Calculated properties

orthorhombic calcium chloride (No. 58), substitutional Bi impurity at the Ca site, site fraction 1/8 by optB86b-vdW → net spin magnetization integrated over the cell 1 μ_B, maximum local spin moment 0.573 μ_B
BaMgAsH (No. 129), neutral H interstitial, supercell size: 32 atoms by GGA-PBEsol → net spin magnetization integrated over the cell 0.926 μ_B, maximum local spin moment 0.167 μ_B